[RPBE on r²SCAN geometries] hydroxylated monoclinic HfO2(001), with 7.6 bridging OH per nm², then modified (OH replaced by Br: 5.7 per nm²), recoil ejection of HfBr from the surface, kick along the outward normal to the group HfBr as a whole with ligands that it shared with its neighbours, which has 4 Hf-O, 1 Hf-Br and 1 Br-Hf bonds to the surface and whose Hf lies 2.67 Å below the highest atom, 1.06 nm² cell at 0 K (remark: not checked against measurements): energy cost of removing a neutral HfBr group with both fragment and surface held rigid = 16.21 eV
[r²SCAN+rVV10 on r²SCAN geometries] initially bare Si(111), with adatoms and rest atoms (2×2), then modified (added H: 15.6 per nm²), recoil ejection of SiH3 from the surface, recoil group: whole SiH3, direction: outward normal, surface attachment: 1 Si-Si bond, depth of group's Si below highest atom: 0.73 Å, cell: 1.54 nm², temperature: 0 K (remark: the same calculation in r2SCAN missed its lab check on differences between elements' cohesive energies): energy cost of removing a neutral SiH3 group with both fragment and surface held rigid = 3.14 eV